First-principles data

Within revPBE, the (010) MoPt2-type Pt₂V surface (7.6 Å thick) is found to have a theoretical band gap of 0.00 eV.
the (110) FeNi surface (space group No. 123) (6.9 Å thick) was studied in GGA-PBE, where its theoretical band gap equals 0.00 eV.
Ga₃AlP₄ (space group No. 215) was studied in PBE+D3(BJ), where its theoretical band gap equals 1.64 eV.
Within vdW-DF-cx, LiNaH₂ (space group No. 123) is found to have a theoretical band gap of 3.79 eV.